Simulation summary

Calculations on Mg2HgZn2Se5 (space group I-4m2) with G0W0@r2SCAN yield a calculated excess of the least direct gap over the band gap by G0W0, before the exciton of 0.00 eV.
Calculations on Sc2ZrWO8 (space group I-4) with G0W0@r2SCAN yield a calculated excess of the least direct gap over the band gap by G0W0, before the exciton of 0.12 eV.